Simulation summary

Q: What does r2SCAN give for CsCl-type ZnY?
A: The average DOS within approximately ±0.2 eV of the Fermi level is 0.904 states/eV per atom, the mean Fermi velocity ⟨vF⟩ is 3.867 10⁵ m/s, the unscreened plasma energy averaged over polarisation directions is 4.490 eV and the (ρλ)_avg over directions is 11.36 10⁻¹⁶ Ω m².

Task: estimate the r2SCAN result for ordered Ta₀.₅Nb₀.₅Si (#187).
Answer: average DOS within approximately ±0.2 eV of the Fermi level 0.808 states/eV per atom, mean Fermi velocity ⟨vF⟩ 4.133 10⁵ m/s, unscreened plasma energy averaged over polarisation directions 4.739 eV, unscreened plasma energy in the basal plane 4.129 eV, Drude plasma frequency for light polarized along c 5.769 eV and (ρλ)_avg over directions 10.68 10⁻¹⁶ Ω m²

Q: What does PBEsol give for CrB-type NbB?
A: The average DOS within approximately ±0.2 eV of the Fermi level is 0.234 states/eV per atom, the mean Fermi velocity ⟨vF⟩ is 5.990 10⁵ m/s, the unscreened plasma energy averaged over polarisation directions is 4.918 eV and the (ρλ)_avg over directions is 13.71 10⁻¹⁶ Ω m².

Task: estimate the LDA result for LaAuGe (P63mc) (remark: doubtful).
Answer: average DOS within approximately ±0.2 eV of the Fermi level 0.164 states/eV per atom

Task: estimate the LDA result for TaSiC₂ (#115).
Answer: average DOS within approximately ±0.2 eV of the Fermi level 0.237 states/eV per atom

Task: estimate the r2SCAN result for D022 Al₃Ta.
Answer: average DOS within approximately ±0.2 eV of the Fermi level 0.134 states/eV per atom, unscreened plasma energy averaged over polarisation directions 1.903 eV, unscreened plasma energy in the basal plane 1.874 eV, Drude plasma frequency for light polarized along c 1.961 eV, (ρλ)_avg over directions 56.29 10⁻¹⁶ Ω m² and product of resistivity and electron mean free path in the ab plane 63.16 10⁻¹⁶ Ω m²

Q: What does WC give for Ni₂V (#71) (lattice fixed to that of VPt₂)?
A: The average DOS within approximately ±0.2 eV of the Fermi level is 1.154 states/eV per atom and the mean Fermi velocity ⟨vF⟩ is 2.710 10⁵ m/s.

Task: estimate the rev-vdW-DF2 result for ζ′-SnAu₅ (ε_[0001] = +1.6%, uniaxial).
Answer: average DOS within approximately ±0.2 eV of the Fermi level 0.247 states/eV per atom

Task: estimate the PBE result for WTiN (#129).
Answer: average DOS within approximately ±0.2 eV of the Fermi level 0.856 states/eV per atom

Task: estimate the PBE result for TiHf₂N₃ (#164).
Answer: average DOS within approximately ±0.2 eV of the Fermi level 0.334 states/eV per atom

Task: estimate the r2SCAN result for AlPtTi₂ (#156) (lattice fixed to that of Ti₂CuAl).
Answer: average DOS within approximately ±0.2 eV of the Fermi level 0.654 states/eV per atom, unscreened plasma energy averaged over polarisation directions 3.858 eV, unscreened plasma energy in the basal plane 4.573 eV, Drude plasma frequency for light polarized along c 1.679 eV, (ρλ)_avg over directions 13.68 10⁻¹⁶ Ω m² and product of resistivity and electron mean free path in the ab plane 9.872 10⁻¹⁶ Ω m²

Q: What does revTPSS give for Al₂PdLi (#225)?
A: The average DOS within approximately ±0.2 eV of the Fermi level is 0.223 states/eV per atom and the mean Fermi velocity ⟨vF⟩ is 10.77 10⁵ m/s.

Q: What does PBEsol give for ThCr2Si2-type Co₂ScSi₂?
A: The average DOS within approximately ±0.2 eV of the Fermi level is 0.511 states/eV per atom, the modulus of rigidity (Hill average) is 97.36 GPa, the E_Hill is 245.6 GPa, the C11 is 272.4 GPa, the C12 is 125.5 GPa and the C13 is 111.2 GPa.

Task: estimate the WC result for hcp Pb (#194).
Answer: average DOS within approximately ±0.2 eV of the Fermi level 0.547 states/eV per atom

Task: estimate the PBE+D3(BJ) result for CsCl-type AuLu (+1.5% (001) biaxial strain).
Answer: average DOS within approximately ±0.2 eV of the Fermi level 0.486 states/eV per atom, mean Fermi velocity ⟨vF⟩ 7.063 10⁵ m/s and mean in-plane normal stress in the tension-positive convention 2.317 GPa

Task: estimate the r2SCAN result for hcp Os.
Answer: average DOS within approximately ±0.2 eV of the Fermi level 0.573 states/eV per atom, unscreened plasma energy averaged over polarisation directions 8.617 eV, unscreened plasma energy in the basal plane 8.093 eV, Drude plasma frequency for light polarized along c 9.579 eV, (ρλ)_avg over directions 5.587 10⁻¹⁶ Ω m² and product of resistivity and electron mean free path in the ab plane 6.509 10⁻¹⁶ Ω m²

Q: What does PBEsol give for LaSi2 (I4/mmm)?
A: The average DOS within approximately ±0.2 eV of the Fermi level is 0.489 states/eV per atom and the mean Fermi velocity ⟨vF⟩ is 6.414 10⁵ m/s.

Q: What does AM05 give for RuTiCN (#156)?
A: The average DOS within approximately ±0.2 eV of the Fermi level is 0.461 states/eV per atom and the mean Fermi velocity ⟨vF⟩ is 2.984 10⁵ m/s.

Q: What does WC give for Ti2AlC MAX phase (P63/mmc) (+0.75% biaxial strain in the (0001) plane)?
A: The average DOS within approximately ±0.2 eV of the Fermi level is 0.338 states/eV per atom.

Q: What does RPBE give for TiRuAgCu (I-4m2) (remark: doubtful)?
A: The average DOS within approximately ±0.2 eV of the Fermi level is 0.435 states/eV per atom.

Task: estimate the RPBE result for IrAg₃ (#187).
Answer: average DOS within approximately ±0.2 eV of the Fermi level 0.729 states/eV per atom and mean Fermi velocity ⟨vF⟩ 4.638 10⁵ m/s

Q: What does r2SCAN give for HfWSi (P3m1)?
A: The average DOS within approximately ±0.2 eV of the Fermi level is 0.431 states/eV per atom, the mean Fermi velocity ⟨vF⟩ is 3.471 10⁵ m/s, the modulus of rigidity (Hill average) is 33.72 GPa, the E_Hill is 94.57 GPa, the C11 is 206.1 GPa and the C12 is 119.0 GPa.

Task: estimate the PBE+rVV10L result for W₂TaTi (#123).
Answer: average DOS within approximately ±0.2 eV of the Fermi level 1.232 states/eV per atom and mean Fermi velocity ⟨vF⟩ 4.761 10⁵ m/s

Task: estimate the PBEsol result for Al₃NiRhRu (#99).
Answer: average DOS within approximately ±0.2 eV of the Fermi level 0.264 states/eV per atom, modulus of rigidity (Hill average) 112.3 GPa, E_Hill 283.7 GPa, C11 320.0 GPa, C12 142.6 GPa and C13 128.8 GPa

Task: estimate the LDA result for AlBNSb (#160).
Answer: average DOS within approximately ±0.2 eV of the Fermi level 0.155 states/eV per atom, mean Fermi velocity ⟨vF⟩ 5.349 10⁵ m/s, modulus of rigidity (Hill average) 60.03 GPa, E_Hill 154.5 GPa, C11 226.1 GPa and C12 66.79 GPa

Task: estimate the r2SCAN result for RuRh (#156).
Answer: average DOS within approximately ±0.2 eV of the Fermi level 1.034 states/eV per atom, mean Fermi velocity ⟨vF⟩ 4.837 10⁵ m/s, unscreened plasma energy averaged over polarisation directions 7.798 eV, unscreened plasma energy in the basal plane 8.444 eV, Drude plasma frequency for light polarized along c 6.311 eV and (ρλ)_avg over directions 4.998 10⁻¹⁶ Ω m²

Task: estimate the LDA result for Al₃Pt₂ (#164) (under 20 GPa pressure).
Answer: average DOS within approximately ±0.2 eV of the Fermi level 0.164 states/eV per atom

Q: What does PBE give for In₂Sn (#225) (lattice fixed to that of AuIn₂) (remark: doubtful)?
A: The average DOS within approximately ±0.2 eV of the Fermi level is 0.194 states/eV per atom and the mean Fermi velocity ⟨vF⟩ is 9.197 10⁵ m/s.

Q: What does LDA give for TiWC (#65)?
A: The average DOS within approximately ±0.2 eV of the Fermi level is 0.514 states/eV per atom.

Task: estimate the PBE result for AgAl (#156).
Answer: average DOS within approximately ±0.2 eV of the Fermi level 0.282 states/eV per atom and mean Fermi velocity ⟨vF⟩ 8.324 10⁵ m/s

Task: estimate the PBEsol result for β-Sn (I41/amd) (at 4.5 GPa).
Answer: average DOS within approximately ±0.2 eV of the Fermi level 0.432 states/eV per atom and mean Fermi velocity ⟨vF⟩ 13.47 10⁵ m/s

Q: What does PBEsol give for ZrHfC2 (P4/mmm) (on the lattice of ZrTaC2)?
A: The average DOS within approximately ±0.2 eV of the Fermi level is 0.138 states/eV per atom, the modulus of rigidity (Hill average) is 205.6 GPa, the E_Hill is 504.5 GPa, the C11 is 562.5 GPa, the C12 is 216.9 GPa and the C13 is 133.2 GPa.